First-principles data

At the LAK level, CdMg2ZnSeTe3 (Amm2) (remark: doubtful: it includes the strain energy of another functional's geometry) shows a formation energy of -0.82 eV per atom.
At the DFT (r2SCAN) level, MgZnTiSnO$_6$ (R3, #146) shows a volume of 10.9 Å³ per atom.
At the PET-OMAD-S+D3(BJ) (machine-learned potential) level, 3R-molybdenum(IV) selenide ([11$\bar{2}$0] axis strained uniaxially by +1.5%) shows a lowest optical phonon at the zone centre (negative if imaginary) of 168.0 cm⁻¹.
At the r²SCAN+SOC level, ZnSnS$_3$ (R$\bar{3}$, #148) shows a calculated smallest direct gap of 1.799 eV.
According to MS-PBEl, CoPtGe2Si2 (R-3m) has a formation energy of -0.34 eV per atom.
According to DFT (PBEsol), Mg$_3$MnSe$_2$Te$_2$ (R3m, #160) (remark: not the ground state; doubtful: the gap is so narrow that the bands may be inverted) has an electron effective mass of 3.89 electron masses.
According to DFT (PBEsol), CsSnF$_2$Br (Cm, #8) ([010] axis strained uniaxially by -0.75%) has a lattice constant a of 7.029 Å, a lattice constant b of 7.079 Å, a lattice constant c of 6.034 Å, a density of 4.150 g/cm³, a mean distance to the nearest neighbour of 2.410 Å and a shortest distance from Sn to its first shell of neighbours of 2.062 Å.
At the SG4 level, CaPdAl$_6$ (P4/mmm, #123) shows a formation energy of -0.34 eV per atom.
At the GFN1-xTB (tight binding) level, GeSiC$_2$ (P$\bar{4}$m2, #115) shows a volume of 11.8 Å³ per atom.
According to HSEsol, RhAg$_2$ (I4/mmm, #139) has a calculated band gap of 0.00 eV.
At the TPSS level, ScGa$_2$AlN$_4$ (Cmmm, #65) (remark: doubtful) shows a hole mass (harmonic mean over directions) of 0.661 m_e.
At the hybrid DFT (HSE06) level, Ca$_4$SiGeO$_8$ (F222, #22) shows a highest zone-centre vibration of the computed cell of 913.4 cm⁻¹.
According to PBEsol+D3(BJ), Rb$_4$ClBr$_3$ (Pm$\bar{3}$m, #221) ([110] axis strained uniaxially by +2.4%) has an energy relative to the unstrained cell of 0.836 meV/atom and a uniaxial stress, positive in tension of 0.305 GPa.
According to hybrid DFT (HSE06), Zr$_3$Pb (P6$_3$/mmc, #194) has a density of states within about 0.2 eV of the Fermi level of 0.723 states/eV per atom.
According to DFT (PBEsol), BaLuPd2P2 (P-3m1) (remark: without LO-TO splitting) has a highest zone-center phonon of 313 cm⁻¹.
At the SG4 level, RbNaNb$_2$O$_6$ (Pm, #6) (remark: doubtful: the cell's symmetry or starting geometry may have kept it from a lower structure) shows an electron effective mass of 0.42 electron masses.
At the EAM (force field) level, NiPtCu$_8$ (P4/m, #83) shows a lowest optical phonon at the zone centre (negative if imaginary) of 111.2 cm⁻¹.
According to DFT (LDA), Ti3ZnN2 (P63/mmc) has a density of states within about 0.4 eV of the Fermi level of 0.479 states/eV per atom.
According to PBEsol+DMFT, anti-rutile dititanium nitride has a largest lasting moment of a d shell in the paramagnet of 0.080 μB, a largest instantaneous moment of a d shell of 1.562 μB and a mass enhancement of the quasiparticles of 1.182.
According to hybrid DFT (HSE06), Ba$_3$CaTe$_4$ (Cmmm, #65) (+2% biaxial strain parallel to (001)) has a calculated band gap of 2.26 eV.
At the DFT (PBEsol) level, GaB$_2$N$_2$P (I$\bar{4}$m2, #119) shows a hole mass (harmonic mean over directions) of 0.329 m_e, a shear modulus (Hill average) of 164.6 GPa, a Young's modulus (Hill average) of 393.2 GPa, an elastic constant C11 of 450.1 GPa and an elastic constant C12 of 38.37 GPa.
At the PET-OMat-S (machine-learned potential) level, Co3Ag2Cu (C2/m) (remark: without LO-TO splitting) shows a highest zone-center phonon of 237 cm⁻¹.
At the r²SCAN+D3(BJ) level, indium antimonate (InSbO$_4$) (P2$_1$/c, #14) shows a volume of 12.1 Å³ per atom.
At the hybrid DFT (HSE06) level, K$_2$AcLaO$_4$ (P2/m, #10) (remark: doubtful: it includes the strain energy of another functional's geometry) shows a formation energy of -2.69 eV per atom.
According to PET-OMat-S+D3(BJ) (machine-learned potential), HfTiSi2O8 (I-4m2) has an energy of mixing from HfSiO4 and TiSiO4 in the I41/amd structure of 16.03 meV/atom.
According to DFT (PBEsol), chalcopyrite silver thioaluminate (I$\bar{4}$2d, #122) (+2.4% biaxial strain parallel to (110)) has a lowest optical phonon at the zone centre (negative if imaginary) of 37.71 cm⁻¹.
At the MACE-MPA-0 (machine-learned potential) level, Sc$_2$MnCo$_2$Sn (P$\bar{3}$m1, #164) shows a lowest optical phonon at the zone centre (negative if imaginary) of 110.0 cm⁻¹.
At the DFT (r2SCAN) level, NbIrTiAl (F-43m) (on the lattice of NbIrCuAl) shows a density of states within about 0.2 eV of the Fermi level of 0.393 states/eV per atom, a mean Fermi velocity of 2.610 10⁵ m/s, a spin polarisation near the Fermi level of 4.75 % and a largest spin moment on one atom of 1.691 μB.
According to DFT (r2SCAN), Hf$_2$Pt$_2$GaSb (I$\bar{4}$2d, #122) has a lowest optical phonon at the zone centre (negative if imaginary) of 95.66 cm⁻¹, a mean lattice thermal conductivity at 300 K of 11.93 W/(m K), a lattice thermal conductivity across the c axis at 300 K of 12.16 W/(m K), a lattice thermal conductivity along the c axis at 300 K of 11.46 W/(m K) and a mean lattice thermal conductivity at 300 K with a single isotope of each element of 12.04 W/(m K).
According to hybrid DFT (HSE06), LiNbFeSn (F$\bar{4}$3m, #216) has a lattice constant a of 6.076 Å, a density of 8.124 g/cm³, a mean distance to the nearest neighbour of 2.631 Å and a mean distance from Fe to its 8 nearest neighbours of 2.631 Å.
According to PET-OMat-S (machine-learned potential), C2V3Mo (P-3m1) has a formation energy of -0.43 eV per atom.
At the DFT (r2SCAN) level, Hf$_5$Cu (P4/mmm, #123) shows a volume of 20.5 Å³ per atom.